Simulation summary

At the MACE-MPA-0 (machine-learned potential) level, FeCo2In4 (I4/mmm) shows a stiffness matrix element C44 of 57.59 GPa, a VRH Poisson's ratio of 0.297, a vL (polycrystal) of 4.223 km/s, a speed of sound (shear waves, polycrystal) of 2.271 km/s and an elastic Debye temperature θD of 290.9 K.
At the AM05 level, ordered In0.2Ga0.4Al0.4P (Imm2, orthorhombic) shows a formation enthalpy of -0.4 eV/atom.